Q: What does WC give for a neutral Mg vacancy in MgCdZnSe3 [Cm] (vs. pure elements, 36 atoms/cell) (remark: doubtful: it includes the strain energy of another functional's geometry)?
A: The E_f is 4.85 eV.

Q: What does DFT-LDA give for a neutral Ru antisite on the Zr site (site 3 of 3) in Zr5Ru6Al [Immm] (vs. pure elements, 24 atoms/cell) (remark: doubtful: it includes the strain energy of another functional's geometry)?
A: The E_f is 3.25 eV.

Q: What does PBE0@PBE give for a sheet of Hf4ZrSe10 [C2/m] (number of layers: 1)?
A: The ionization energy is 6.37 eV.

Task: estimate the optB88-vdW result for N-site C (site 1 of 2) in Sc10Ge4N3 [I4/mmm] (1 out of 6).
Answer: electronic DOS in a window of about ±0.4 eV centered on the Fermi energy 0.603 states/eV per atom

Task: estimate the r²SCAN+D3(BJ) result for Ga-site Cd (site 3 of 3) in Ga3AlNAs3 [Pmm2] (1 out of 12).
Answer: ΔE_sub 0.79 eV

Task: estimate the N12 result for Sb-site Bi (3-fold site) in BaSb3 [C2/m] (1 out of 24) (remark: doubtful: it includes the strain energy of another functional's geometry).
Answer: ΔE_sub 0.10 eV

Task: estimate the DFT (PBEsol) result for Ni3GeS2Se2 [C2].
Answer: electronic DOS in a window of about ±0.4 eV centered on the Fermi energy 0.743 states/eV per atom

Q: What does DFT (PBEsol) give for the (010) surface of NiAgCu2Al6 [Cm] (6.2 Å film)?
A: The vacuum work function is 4.63 eV.

Q: What does HSE06 hybrid DFT give for Hf2NbGe2 [P4/mbm]?
A: The electronic DOS in a window of about ±0.4 eV centered on the Fermi energy is 0.356 states/eV per atom.

Task: estimate the TM result for Sn-site Pt in IrSn2 [Fm-3m] (1 out of 16).
Answer: electronic DOS in a window of about ±0.4 eV centered on the Fermi energy 0.452 states/eV per atom

Q: What does TM give for Y2ZnIn (110) [Fm-3m] (film thickness 10.3 Å)?
A: The vacuum work function is 3.73 eV.

Q: What does r²SCAN-L give for Ca2YO3 [C2/m]?
A: The electronic DOS in a window of about ±0.4 eV centered on the Fermi energy is 0.191 states/eV per atom.

Q: What does DFT (PBEsol) give for Ni7PdCu4Sn4 [Pmmm]?
A: The volume is 13.1 Å³/atom.

Q: What does HSE06 hybrid DFT give for Ag17Cu3 [P1] (remark: doubtful)?
A: The electronic DOS in a window of about ±0.4 eV centered on the Fermi energy is 0.213 states/eV per atom.

Task: estimate the MACE-MPA-0 (machine-learned potential) result for Ti5NbCo6 (010) [Immm] (film thickness 9.7 Å).
Answer: specific surface energy 2.52 J/m2

Q: What does LAK give for N-site Si (site 5 of 8) in InAl7N8 [Pm] (1 out of 16) (remark: doubtful: it includes the strain energy of another functional's geometry)?
A: The ΔE_sub is 9.01 eV.

Task: estimate the PBEsol+DMFT result for a neutral Li vacancy in LiCu3MnS4 [P-43m] (supercell of 36 atoms).
Answer: highest long-lived on-site d-electron moment in the paramagnetic (PM) phase 2.755 μ_B and largest unscreened (instantaneous) d-shell local moment 3.118 μ_B

Task: estimate the r²SCAN+SOC result for Y4BS3 [Cmmm].
Answer: E_form -1.92 eV atom⁻¹

Task: estimate the r2SCAN meta-GGA result for Zn-site Ge in ZnSe (1 out of 16).
Answer: cell length a 5.707 Å, average of the 4 shortest interatomic distances from the doping site 2.684 Å and relative change in volume per atom 2.213 %

Q: What does r²SCAN+SOC give for Ca2Pd4InSn (10-10) [P-3m1] (film thickness 11.8 Å)?
A: The specific surface energy is 1.18 J/m2.

Q: What does r²SCAN+rVV10 give for O-site Cl (3-fold site) in BaMnS2O8 [R-3] (1 out of 32)?
A: The total magnetic moment per cell is 21 μ_B and the largest on-site spin moment is 4.453 μ_B.

Task: estimate the HISS result for EuHfS3 (001) [Pnma] (film thickness 12.9 Å).
Answer: theoretical band-gap energy 1.87 eV

Task: estimate the DFT (PBEsol) result for ThPo2Br2 (001) [C2/m] (film thickness 13.5 Å).
Answer: specific surface energy 0.08 J/m2

Task: estimate the r2SCAN meta-GGA result for the (010) surface of B5P2AsSb2 [Imm2] (3.4 Å film).
Answer: ⟨dNN⟩ 1.936 Å, film thickness measured between the outermost atomic centers 6.865 Å and closest atom–atom distance 1.826 Å

Q: What does r2SCAN meta-GGA give for Hf3Cu4Si2 [P-62m]?
A: The electronic DOS in a window of about ±0.2 eV centered on the Fermi energy is 0.307 states/eV per atom.

Q: What does PBEsol+SOC give for a neutral C vacancy in Cs2LiCoC6N6 [Fm-3m] (supercell of 32 atoms)?
A: The total magnetic moment per cell is 2.001 μ_B, the largest on-site spin moment is 1.148 μ_B and the maximum absolute local orbital moment is 0.003 μ_B.

Task: estimate the r2SCAN meta-GGA result for the (11-20) surface of Hf2GeN [P63/mmc] (4.8 Å film).
Answer: vacuum work function 3.38 eV

Q: What does r2SCAN meta-GGA give for Ag2SnTe3 (010) [Fdd2] (film thickness 6.8 Å) (remark: doubtful)?
A: The vacuum work function is 5.09 eV.

Task: estimate the r²SCAN+D3(BJ) result for BeHgS2 [I-42d] (remark: doubtful: it includes the strain energy of another functional's geometry).
Answer: E_form -0.73 eV atom⁻¹

Q: What does HSE06 hybrid DFT give for S-site Br (next to 1 Ag, 2 In and 1 Sn) in AgIn3Sn2S8 [R3m] (1 out of 16)?
A: The ΔE_sub is -0.53 eV.

Q: What does r²SCAN+SOC give for Ti2Ir6B [Fm-3m]?
A: The electronic DOS in a window of about ±0.4 eV centered on the Fermi energy is 0.373 states/eV per atom.

Q: What does r2SCAN meta-GGA give for Ca2Bi3 (010) [C2/m] (film thickness 9.0 Å)?
A: The ⟨dNN⟩ is 3.188 Å, the film thickness measured between the outermost atomic centers is 7.482 Å and the closest atom–atom distance is 3.155 Å.